ordered Mg1.5Cd0.5Pd3Si in R3m, no. 160
functional: GGA-PBEsol
remark: doubtful: the cell and its end members may not have kept one structure
energy of mixing from Mg2Pd3Si and Cd2Pd3Si in the R-3m structure: -6.461 meV/atom